Simulation summary

RuV11 (Immm), (001) surface plane, 12.5 Å thin film
functional: DFT-PBEsol
work function: 4.86 eV

A15 SnTa3, tin-site arsenic, 1 out of 8
functional: DFT (r2SCAN)
substitution energy: -0.50 eV

L12 Ir3Sc (Pm-3m), neutral scandium vacancy, 32-atom host supercell
functional: SG4
density of states within about 0.4 eV of the Fermi level: 0.957 states/eV per atom

VCaF5 (C2/c), fluorine-site oxygen (site 3 of 3), 1 out of 20
functional: DFT-PBEsol
net spin moment of the cell: 7 μB
largest spin moment on one atom: 1.574 μB

SnPdCu2 (Pmn2_1), neutral palladium-on-tin antisite defect, relative to the pure elements, supercell of 32 atoms
functional: PET-MAD-S 1.6 (machine-learned potential)
formation energy: 0.30 eV

SiO2 (C2/c), oxygen-site bromine (site 1 of 3), with 2.78% bromine
functional: DFT (r2SCAN)
net spin moment of the cell: 1 μB
largest spin moment on one atom: 0.139 μB

SrHfPt (P4/nmm), (100) surface, 4.7 Å film
functional: DFT (r2SCAN)
mean distance to the nearest neighbour: 2.692 Å
distance between the film's outermost nuclei: 3.189 Å
shortest distance between two atoms: 2.507 Å

Cu3AsSe4 (I-42m)
functional: PBEsol+D3
density of states within about 0.4 eV of the Fermi level: 0.418 states/eV per atom